[PBE+D3] rocksalt europium monoselenide (remark: the same as without the splitting, since it is a metal in PBE+D3): frequency of the highest optical mode at Γ with LO–TO splitting = 148 cm^-1 [lab value: zone-centre LO phonon = 189 cm⁻¹ (cubic, 2 K, IR measurement)]
[BLYP] cubic boron monoarsenide in F-43m: frequency of the highest optical mode at Γ with LO–TO splitting = 654 cm^-1, νLO(Γ) = 654 cm^-1 [lab value: zone-centre LO phonon = 714 cm⁻¹ (zinc blende, Raman scattering)]
[DFT (r2SCAN)] inverse spinel diiron nickel tetraoxide in Imma (remark: with HSE06's ε∞): frequency of the highest optical mode at Γ with LO–TO splitting = 704 cm^-1
[MS2] 1T-titanium(IV) selenide (remark: the same as without the splitting, since it is a metal in MS2): frequency of the highest optical mode at Γ with LO–TO splitting = 309 cm^-1
[revPBE] BiTeI in P3m1 (remark: it relaxed far from the starting structure): frequency of the highest optical mode at Γ with LO–TO splitting = 143 cm^-1
[r²SCANh] stibnite-type bismuth sulphide: frequency of the highest optical mode at Γ with LO–TO splitting = 314 cm^-1
[BEEF-vdW] Ta₂AlC MAX phase in P6₃/mmc (remark: the same as without the splitting, since it is a metal in BEEF-vdW): frequency of the highest optical mode at Γ with LO–TO splitting = 658 cm^-1
[DFT-PBEsol] rock-salt CoO in Fm-3m (remark: the same as without the splitting, since it is a metal in PBEsol): frequency of the highest optical mode at Γ with LO–TO splitting = 372 cm^-1 [lab value: zone-centre LO phonon = 520 cm⁻¹ (rock-salt, neutron scattering)]
[r²SCANh] Ca(OH)2 in P-3m1: frequency of the highest optical mode at Γ with LO–TO splitting = 3866 cm^-1
[PBE0] delafossite CuGaO2 in R-3m: frequency of the highest optical mode at Γ with LO–TO splitting = 766 cm^-1
[r²SCAN+D3] zinc aluminate spinel in Fd-3m: frequency of the highest optical mode at Γ with LO–TO splitting = 838 cm^-1
[rVV10] magnetite (Fe3O4) in Fd-3m (remark: the same as without the splitting, since it is a metal in rVV10): frequency of the highest optical mode at Γ with LO–TO splitting = 599 cm^-1
[hybrid DFT (HSE06)] TbMnO3 in Pnma: frequency of the highest optical mode at Γ with LO–TO splitting = 731 cm^-1
[RPBE] monoclinic perovskite bismuth manganese trioxide in C2/c (remark: the same as without the splitting, since it is a metal in RPBE): frequency of the highest optical mode at Γ with LO–TO splitting = 497 cm^-1
[DFT (r2SCAN)] caesium silver bismuth bromide double perovskite: frequency of the highest optical mode at Γ with LO–TO splitting = 174 cm^-1
[B3LYP] 1T-ZrS2 in P-3m1 (remark: it relaxed far from the starting structure): frequency of the highest optical mode at Γ with LO–TO splitting = 342 cm^-1